DFT results

## low-density a-InGaZnO₄ (ρ = 5.24 g/cm³), O atom (bonded to 1 In, 1 Ga and 1 Zn; 3.20 Å from the defect) at an O vacancy (charge +2; the missing O was bonded to 1 In, 1 Ga and 1 Zn; nearest metals In at 2.5 Å, Zn at 2.7 Å, Ga at 2.8 Å, Zn at 3.0 Å and In at 3.1 Å)
r2SCAN results
remark: not checked against measurements; a learned potential made the glass; without the cell's charged background, about 0.2 eV higher per unit of positive charge; with the core hole its sign may differ
O 1s binding energy shift in the initial-state approximation, relative to the O mean in the pristine film: 0.42 eV
initial-state oxygen 1s core-electron binding energy minus that of the same atom without the defect: 0.12 eV

## amorphous In-Ga-Zn-O (In:Ga:Zn = 3:1:1), O atom (bonded to 2 In and 1 Ga; 3.84 Å from the defect) at interstitial H (charge +1; as a hydroxyl; nearest metals In at 2.5 Å, Zn at 2.6 Å, In at 2.8 Å, In at 2.8 Å and Zn at 2.8 Å)
r2SCAN results
remark: not checked against measurements; a learned potential made the glass; includes a lasting rearrangement of the glass; without the cell's charged background, about 0.2 eV higher per unit of positive charge; with the core hole its sign may differ
O 1s binding energy shift in the initial-state approximation, relative to the O mean in the pristine film: -0.05 eV
initial-state oxygen 1s core-electron binding energy minus that of the same atom without the defect: 0.29 eV

## amorphous In-Ga-Zn-O (In:Ga:Zn = 2:1:1), O atom (bonded to 2 Ga and 2 Zn; 3.19 Å from the defect) at an O vacancy (charge 0; the missing O was bonded to 2 Ga and 1 Zn; nearest metals Ga at 1.4 Å, Ga at 1.5 Å, Zn at 2.1 Å, Ga at 2.8 Å and Ga at 3.7 Å)
r2SCAN results
remark: not checked against measurements; a learned potential made the glass; with the core hole its sign may differ
O 1s binding energy shift in the initial-state approximation, relative to the O mean in the pristine film: 0.29 eV
initial-state oxygen 1s core-electron binding energy minus that of the same atom without the defect: -0.20 eV